Calculated properties

TiS (P63/mmc), (11-20) surface, 11.2 Å film by AM05 (remark: doubtful: it includes the strain energy of another functional's geometry) => γ<sub>surf</sub> 1.43 J m-2
RuIr<sub>2</sub>NiAl<sub>4</sub> (P4mm), (110) face, film thickness 4.2 Å by BLYP (remark: doubtful: it includes the strain energy of another functional's geometry) => γ<sub>surf</sub> 1.60 J m-2